First-principles data

a-SiO$_2$ with a surface OH coverage of 4.1 per nm², reaction O-[C4H12NSi]* + Ru(dmpd)2 → O-Ru(dmpd)* + [C4H12NSi]dmpd (Ru(dmpd)2 = bis(2,4-dimethylpentadienyl)ruthenium) at a full inhibitor layer of bis(dimethylamino)dimethylsilane (bound by SiMe2(NMe2)2 + H* → SiC4H12N* + C2H7N; 2.1 per nm²), 1.45 nm² cell by optB88-vdW//r2SCAN+rVV10 (remark: not checked against measurements; a higher saddle may lie on the way; a spectator ligand has slipped on or left its metal; one patch of a glass that a learned potential made; the slab has a lower form) => transition-state energy relative to the separated reactants 3.26 eV, activation energy E$_a$ referenced to the adsorbed state 4.46 eV